Compound, Symmetry, System, Method, Result
Bi8Rh3La4, P-4m2, -, r2SCAN+rVV10, average Bader charge of La 1.49 e; average Bader charge of Rh -0.77 e; average Bader charge of Bi -0.46 e
UGd3O4Br4, Amm2, -, r2SCAN+rVV10, density of states effective mass of holes 9.2 m_e; effective density of states in the valence band at 300 K 7e+20 per cm³; E(VB) − E(VB−1) in the spin channel of the valence-band maximum 0.05 eV
OsUCsO6, Imma, -, r2SCAN, volume per atom 16.9 Å^3/atom
Sr2RuCu3Ge4, P-4m2, 99Ru Mössbauer spectrum, r2SCAN, Ru isomer shift relative to Ru metal -0.37 mm/s; Ru quadrupole coupling constant -0.33 mm/s; principal EFG component V_zz at the Ru site -4.20 ×10²¹ V/m²; η_Q(Ru) 0.00
Ir2HfSc3, Pmc21, -, r2SCAN, ε′(633 nm) 3.5; ε_2 at 633 nm 19
MgRuF6, R-3, -, r2SCAN, calculated electronic band gap 0.70 eV
ScTiGa6, P4/mmm, -, r2SCAN, first-neighbor distance r(Ga–Ga) 2.79 Å; closest Ti–Ga contact distance 2.81 Å; closest Sc–Ga contact distance 2.84 Å
CrNaCs2Br6, P-3m1, -, r2SCAN+U+rVV10 shifted to the HSE06 gap, long-wavelength index of refraction 1.84; clamped-ion dielectric permittivity ε(∞) 3.40; refractive index n (λ = 589 nm) 1.91; long-wavelength Δn 0.020; optical birefringence at 589 nm 0.029; Abbe number 16